(11-20) surface of α-AlF3, top Al atom (originally bonded to 5 F) carrying 1 HCOO (the surface has 1 F fewer), 1.39 nm^2 surface supercell by r2SCAN+rVV10 → Al Bader charge 2.64 e, total ligand charge by Bader partitioning -0.84 e, outward displacement Δz of the aluminum atom -0.04 angstrom, d_min(Al–surface) 1.75 angstrom, number of unbroken bonds between the Al atom and the surface 4
AlN(0001) at θ(F) = 0.75 ML with respect to top-layer Al, top Al atom (originally bonded to 3 N and 3 F) carrying 3 OCH3 (the surface has 3 F fewer), 1.33 nm^2 surface supercell by r2SCAN+rVV10 (remark: a state may be metastable; the polar slab has an unscreened field) → Al Bader charge 2.55 e, total ligand charge by Bader partitioning -2.58 e, outward displacement Δz of the aluminum atom 0.07 angstrom, d_min(Al–surface) 1.97 angstrom, number of unbroken bonds between the Al atom and the surface 3